{"formula": "MnGa2Se2S2", "sg": "C2, No. 5", "xc": "r2SCAN", "largest sphere-integrated spin magnetisation [Bohr magnetons]": 4.21}
{"formula": "Ca2Fe2O7", "sg": "Imma, No. 74", "xc": "r2SCAN+U", "largest sphere-integrated spin magnetisation [Bohr magnetons]": 2.84, "average spin splitting in the highest 1 eV of occupied states [eV]": 0.059, "splitting between spin-up and spin-down bands averaged over the bottom 1 eV of empty states [eV]": 0.14, "maximum current spin polarization [%]": 53, "stabilization energy of the best altermagnetic state over the best competing magnetic state [meV per magnetic atom]": 0.7}
{"formula": "Co3SnN", "sg": "Fd-3m, No. 227", "xc": "r2SCAN", "largest sphere-integrated spin magnetisation [Bohr magnetons]": 0.82, "stabilization energy of the best altermagnetic state over the best competing magnetic state [meV per magnetic atom]": -44}
{"formula": "tavorite LiFe(PO4)(OH)", "xc": "r2SCAN+U", "largest sphere-integrated spin magnetisation [Bohr magnetons]": 4.08}
{"formula": "AlIr2O6", "sg": "P321", "xc": "r2SCAN", "largest sphere-integrated spin magnetisation [Bohr magnetons]": 0.46}
{"formula": "ZnNiF4", "sg": "C2/c, No. 15", "xc": "r2SCAN+U", "largest sphere-integrated spin magnetisation [Bohr magnetons]": 1.76}
{"formula": "NbMnAl", "sg": "Imma", "xc": "r2SCAN", "largest sphere-integrated spin magnetisation [Bohr magnetons]": 3.09, "stabilization energy of the best altermagnetic state over the best competing magnetic state [meV per magnetic atom]": -31}
{"formula": "Fr2MnCl4", "sg": "I4/mmm, No. 139", "xc": "r2SCAN+U+rVV10", "largest sphere-integrated spin magnetisation [Bohr magnetons]": 4.47}